Simulation summary

| compound | space group | case | theory | result | observed |
|---|---|---|---|---|---|
| orthorhombic Ti<sub>6</sub>ZnN<sub>4</sub> | #63 | - | DFT (r2SCAN) | density 5.49 g/cm³; energy above competing phases 25 meV/atom; cohesive energy 5.96 eV/atom; states at Fermi level 0.46 per eV per atom | - |
| triclinic Cu<sub>2</sub>Ca<sub>2</sub>Te<sub>3</sub> | #2 | - | DFT (r2SCAN) | density 5.17 g/cm³; energy above competing phases 29 meV/atom; cohesive energy 3.78 eV/atom | - |
| orthorhombic In<sub>2</sub>SiTe<sub>5</sub> | #44 | - | r²SCAN+rVV10 | density 5.44 g/cm³; energy above competing phases 59 meV/atom; cohesive energy 3.09 eV/atom | - |
| trigonal MoMgF<sub>8</sub> | #147 | - | r²SCAN+rVV10 | density 3.51 g/cm³; energy above competing phases 29 meV/atom; cohesive energy 4.52 eV/atom | - |
| PtAu2MoO6 | C2/c | no spin | DFT (r2SCAN) | density 8.50 g/cm³; cohesive energy 4.47 eV/atom | - |
| Ca6La2NiMn3Ge4O24 | R-3 | - | DFT (r2SCAN) | density 5.49 g/cm³; energy above competing phases 56 meV/atom; cohesive energy 5.54 eV/atom | - |
| monoclinic Ti<sub>12</sub>Cs<sub>23</sub>O<sub>35</sub> | #8 | - | r²SCAN+U | density 4.18 g/cm³; energy above competing phases 29 meV/atom | - |
| orthorhombic Zn<sub>2</sub>SiO<sub>4</sub> | #31 | without spin polarization | r²SCAN+rVV10 | density 4.29 g/cm³; cohesive energy 5.07 eV/atom | Zn2SiO4 (willemite, R-3): density = 4 g/cm³ |